crystal; symmetry; method; remark; mixing energy relative to V2GaC and V2GaB in the R3m structure [meV/atom]
V4Ga2BC; #6; WC; doubtful: it includes the strain energy of another functional's geometry; -9.629